Computed values

Calculations on BiSbS4 (No. 8) with HSE06+D3 yield an excess enthalpy over a mechanical mixture of C2/m BiS2 and C2/m SbS2 of 4.479 meV atom⁻¹.
Calculations on BiSb3S8 (No. 8) with LDA (remark: doubtful: it includes the strain energy of another functional's geometry) yield an excess enthalpy over a mechanical mixture of C2/m BiS2 and C2/m SbS2 of 2.669 meV atom⁻¹.